Compound, Space group, Theory, Remark, Result
monoclinic Ge8H19AlCl2N2, "P2_1, no. 4", rVV10, doubtful, directional harmonic mean hole mass ⟨1/m_h*⟩⁻¹ 2.013 m_e
Sr2ScAuO6, Fm-3m, mTASK, doubtful, electron band mass 0.46 m_e